Computed values

RbTlI2 (R-3m) by HSE06 => calculated E_gap 3.83 eV
K1 Te6 Th2 Tl3 (C2/m, #12) by r²SCAN+rVV10 => calculated E_gap 1.04 eV
La2 P4 Pt1 Rh3 (P-4m2, #115) by r2SCAN => calculated E_gap 0.00 eV
Al2 Ga1 Li3 O6 (C2/m, #12) by HSE06 => calculated E_gap 7.19 eV
Ag2 Ba1 Si1 Te4 (I222, #23) by r²SCAN+rVV10 => calculated E_gap 0.00 eV
Cd1 Hg2 La1 (Fm-3m, #225) by r2SCAN => calculated E_gap 0.00 eV
Cu1 Fe2 Rh3 (P4/mmm, #123) by r2SCAN => calculated E_gap 0.00 eV
Ba1 Cs1 F6 V1 (Imma, #74) by HSE06 => calculated E_gap 3.83 eV